Computed values

With DFT (r2SCAN), we obtain for HfZrTiPd₄As₄ (space group Pm) a zz component of the Hf electric-field-gradient tensor in its principal axis system of 10.1 ×10²¹ V/m², an electric field gradient asymmetry η at the hafnium nucleus of 0.79, a magnitude of e²qQ/h at the Hf site of 822 MHz, a Hf NQR frequency ν_NQR (highest line) of 164 MHz, a zz component of the Zr electric-field-gradient tensor in its principal axis system of -3.14 ×10²¹ V/m² and an electric field gradient asymmetry η at the zirconium nucleus of 0.03.

With r2SCAN+U, we obtain for CsSn₂VF₈ (space group P1̄) a zz component of the V electric-field-gradient tensor in its principal axis system of -7.79 ×10²¹ V/m², an electric field gradient asymmetry η at the vanadium nucleus of 0.22, a magnitude of e²qQ/h at the V site of 9.80 MHz and a V NQR frequency ν_NQR (highest line) of 2.09 MHz.

Calculations on RhPd5 (space group Cmmm) with DFT (r2SCAN) yield a zz component of the Rh electric-field-gradient tensor in its principal axis system of -0.77 ×10²¹ V/m² and an electric field gradient asymmetry η at the rhodium nucleus of 0.02.

With DFT (r2SCAN), we obtain for SrSc₄S₆ (space group Cmcm) a zz component of the Sr electric-field-gradient tensor in its principal axis system of 5.61 ×10²¹ V/m², an electric field gradient asymmetry η at the strontium nucleus of 0.09, a magnitude of e²qQ/h at the Sr site of 41.4 MHz and a Sr NQR frequency ν_NQR (highest line) of 6.90 MHz.

With DFT (r2SCAN), we obtain for ScPdPtAg (space group Pmmm) a zz component of the Sc electric-field-gradient tensor in its principal axis system of 1.38 ×10²¹ V/m², an electric field gradient asymmetry η at the scandium nucleus of 0.78, a magnitude of e²qQ/h at the Sc site of 7.34 MHz, a Sc NQR frequency ν_NQR (highest line) of 1.47 MHz, a zz component of the Pd electric-field-gradient tensor in its principal axis system of -7.48 ×10²¹ V/m² and an electric field gradient asymmetry η at the palladium nucleus of 0.65.

Calculations on C₆H₁₆MgO₈ (space group P2₁/c) with r2SCAN+rVV10 yield a zz component of the Mg electric-field-gradient tensor in its principal axis system of -0.48 ×10²¹ V/m², an electric field gradient asymmetry η at the magnesium nucleus of 0.75, a magnitude of e²qQ/h at the Mg site of 2.30 MHz and a Mg NQR frequency ν_NQR (highest line) of 0.633 MHz.

With r2SCAN+U, we obtain for Bi2MgNiO6 (space group P21/c) a zz component of the Bi electric-field-gradient tensor in its principal axis system of -17.5 ×10²¹ V/m², an electric field gradient asymmetry η at the bismuth nucleus of 0.37, a magnitude of e²qQ/h at the Bi site of 179 MHz, a Bi NQR frequency ν_NQR (highest line) of 29.5 MHz, a zz component of the Mg electric-field-gradient tensor in its principal axis system of 0.78 ×10²¹ V/m² and an electric field gradient asymmetry η at the magnesium nucleus of 0.63.

With r2SCAN+rVV10, we obtain for RbThSe2Cl (space group P21/m) a zz component of the Rb electric-field-gradient tensor in its principal axis system of -1.60 ×10²¹ V/m², an electric field gradient asymmetry η at the rubidium nucleus of 0.04, a magnitude of e²qQ/h at the Rb site of 5.16 MHz, a Rb NQR frequency ν_NQR (highest line) of 2.58 MHz, a zz component of the Th electric-field-gradient tensor in its principal axis system of 11.1 ×10²¹ V/m² and an electric field gradient asymmetry η at the thorium nucleus of 0.39.

Calculations on BaCa₅Zn₄ (space group P4/mmm) with DFT (r2SCAN) yield a zz component of the Ba electric-field-gradient tensor in its principal axis system of -13.4 ×10²¹ V/m², an electric field gradient asymmetry η at the barium nucleus of 0.00, a magnitude of e²qQ/h at the Ba site of 76.6 MHz and a Ba NQR frequency ν_NQR (highest line) of 38.3 MHz.

With DFT (r2SCAN), we obtain for Ta₂Nb₅Co₆ (space group R3̄m) a zz component of the Ta electric-field-gradient tensor in its principal axis system of 23.7 ×10²¹ V/m², an electric field gradient asymmetry η at the tantalum nucleus of 0.06, a magnitude of e²qQ/h at the Ta site of 1814 MHz, a Ta NQR frequency ν_NQR (highest line) of 389 MHz, a zz component of the Co electric-field-gradient tensor in its principal axis system of 1.63 ×10²¹ V/m² and an electric field gradient asymmetry η at the cobalt nucleus of 0.72.

Calculations on C₆H₆AgNO₃S (space group P2₁/c) with r2SCAN+rVV10 yield a zz component of the S electric-field-gradient tensor in its principal axis system of -1.92 ×10²¹ V/m², an electric field gradient asymmetry η at the sulfur nucleus of 0.35, a magnitude of e²qQ/h at the S site of 3.21 MHz and a S NQR frequency ν_NQR (highest line) of 1.64 MHz.

Calculations on distrontium silicate (space group P2₁/m) with DFT (r2SCAN) yield a zz component of the Si electric-field-gradient tensor in its principal axis system of -0.53 ×10²¹ V/m² and an electric field gradient asymmetry η at the silicon nucleus of 0.89.

With r2SCAN+U, we obtain for CuZn(SeO₃)₂ (space group P2₁/c) a zz component of the Cu electric-field-gradient tensor in its principal axis system of -18.7 ×10²¹ V/m², an electric field gradient asymmetry η at the copper nucleus of 0.18, a magnitude of e²qQ/h at the Cu site of 99.7 MHz, a Cu NQR frequency ν_NQR (highest line) of 50.1 MHz, a zz component of the Zn electric-field-gradient tensor in its principal axis system of -10.5 ×10²¹ V/m² and an electric field gradient asymmetry η at the zinc nucleus of 0.55.

Calculations on potassium indium pyrophosphate (space group P2₁/c) with DFT (r2SCAN) yield a zz component of the K electric-field-gradient tensor in its principal axis system of -1.36 ×10²¹ V/m², an electric field gradient asymmetry η at the potassium nucleus of 0.57, a magnitude of e²qQ/h at the K site of 1.98 MHz, a K NQR frequency ν_NQR (highest line) of 1.04 MHz, a zz component of the In electric-field-gradient tensor in its principal axis system of -3.04 ×10²¹ V/m² and an electric field gradient asymmetry η at the indium nucleus of 0.31.

With r2SCAN+rVV10, we obtain for copper antimony diselenide (space group R3m) a zz component of the Cu electric-field-gradient tensor in its principal axis system of 10.1 ×10²¹ V/m², an electric field gradient asymmetry η at the copper nucleus of 0.00, a magnitude of e²qQ/h at the Cu site of 53.5 MHz, a Cu NQR frequency ν_NQR (highest line) of 26.7 MHz, a zz component of the Sb electric-field-gradient tensor in its principal axis system of 0.04 ×10²¹ V/m² and an electric field gradient asymmetry η at the antimony nucleus of 0.00.

With r2SCAN+rVV10, we obtain for dicesium uranyl tetrabromide (space group P2₁/c) a zz component of the Cs electric-field-gradient tensor in its principal axis system of 1.58 ×10²¹ V/m², an electric field gradient asymmetry η at the cesium nucleus of 0.74, a magnitude of e²qQ/h at the Cs site of 0.131 MHz, a Cs NQR frequency ν_NQR (highest line) of 0.027 MHz, a zz component of the U electric-field-gradient tensor in its principal axis system of 65.6 ×10²¹ V/m² and an electric field gradient asymmetry η at the uranium nucleus of 0.03.

With DFT (r2SCAN), we obtain for V₄W₃Cr₂ (space group C2/m) a zz component of the Cr electric-field-gradient tensor in its principal axis system of 0.67 ×10²¹ V/m², an electric field gradient asymmetry η at the chromium nucleus of 0.37, a magnitude of e²qQ/h at the Cr site of 2.44 MHz and a Cr NQR frequency ν_NQR (highest line) of 1.25 MHz.

Calculations on C₃₂H₂₈CuN₄O₈ (space group P1̄) with r2SCAN+rVV10 yield a zz component of the Cu electric-field-gradient tensor in its principal axis system of -9.52 ×10²¹ V/m², an electric field gradient asymmetry η at the copper nucleus of 0.07, a magnitude of e²qQ/h at the Cu site of 50.7 MHz and a Cu NQR frequency ν_NQR (highest line) of 25.4 MHz.

Calculations on Y3Co13B2 (space group P6/mmm) with DFT (r2SCAN) yield a zz component of the B electric-field-gradient tensor in its principal axis system of -0.49 ×10²¹ V/m², an electric field gradient asymmetry η at the boron nucleus of 0.00, a magnitude of e²qQ/h at the B site of 0.477 MHz and a B NQR frequency ν_NQR (highest line) of 0.238 MHz.

Calculations on MgTiPd₂Sb₂ (space group I4̄2d) with DFT (r2SCAN) yield a zz component of the Mg electric-field-gradient tensor in its principal axis system of 0.081 ×10²¹ V/m², an electric field gradient asymmetry η at the magnesium nucleus of 0.00, a magnitude of e²qQ/h at the Mg site of 0.389 MHz, a Mg NQR frequency ν_NQR (highest line) of 0.117 MHz, a zz component of the Ti electric-field-gradient tensor in its principal axis system of -0.31 ×10²¹ V/m² and an electric field gradient asymmetry η at the titanium nucleus of 0.00.

With DFT (r2SCAN), we obtain for RaLa2H8 (space group Immm) a zz component of the Ra electric-field-gradient tensor in its principal axis system of -14.0 ×10²¹ V/m², an electric field gradient asymmetry η at the radium nucleus of 0.75, a zz component of the La electric-field-gradient tensor in its principal axis system of -6.18 ×10²¹ V/m², an electric field gradient asymmetry η at the lanthanum nucleus of 0.26, a magnitude of e²qQ/h at the La site of 30.8 MHz and a La NQR frequency ν_NQR (highest line) of 6.55 MHz.

Calculations on KIn2CrCl6 (space group P21/c) with r2SCAN+U+rVV10 yield a zz component of the K electric-field-gradient tensor in its principal axis system of 1.26 ×10²¹ V/m², an electric field gradient asymmetry η at the potassium nucleus of 0.67, a magnitude of e²qQ/h at the K site of 1.84 MHz, a K NQR frequency ν_NQR (highest line) of 0.989 MHz, a zz component of the In electric-field-gradient tensor in its principal axis system of 1.64 ×10²¹ V/m² and an electric field gradient asymmetry η at the indium nucleus of 0.88.

Calculations on MnSb₂O₄ (space group P4₂/mbc) with r2SCAN+U yield a zz component of the Mn electric-field-gradient tensor in its principal axis system of 3.47 ×10²¹ V/m², an electric field gradient asymmetry η at the manganese nucleus of 0.50, a magnitude of e²qQ/h at the Mn site of 27.7 MHz, a Mn NQR frequency ν_NQR (highest line) of 7.96 MHz, a zz component of the Sb electric-field-gradient tensor in its principal axis system of -38.1 ×10²¹ V/m² and an electric field gradient asymmetry η at the antimony nucleus of 0.09.

Calculations on Ti2NbSi (space group P4/mmm) with DFT (r2SCAN) yield a zz component of the Ti electric-field-gradient tensor in its principal axis system of -3.71 ×10²¹ V/m², an electric field gradient asymmetry η at the titanium nucleus of 0.01, a magnitude of e²qQ/h at the Ti site of 22.1 MHz, a Ti NQR frequency ν_NQR (highest line) of 4.74 MHz, a zz component of the Nb electric-field-gradient tensor in its principal axis system of -4.04 ×10²¹ V/m² and an electric field gradient asymmetry η at the niobium nucleus of 0.00.